Crystal	Space group	Theory	Remark	Highest-frequency Γ mode without LO–TO splitting [cm^-1]
magnesium vanadium sulfide (MgV4S8)	F-43m, #216	DFT (r2SCAN)	without LO-TO splitting	414
CaHfAs2O8	I-4m2, #119	DFT (r2SCAN)	without LO-TO splitting	920
Mn3Sr5O12F	P63/m, #176	r2SCAN+U	without LO-TO splitting	869
BaLa4Si3O13	P63	DFT (r2SCAN)	without LO-TO splitting	987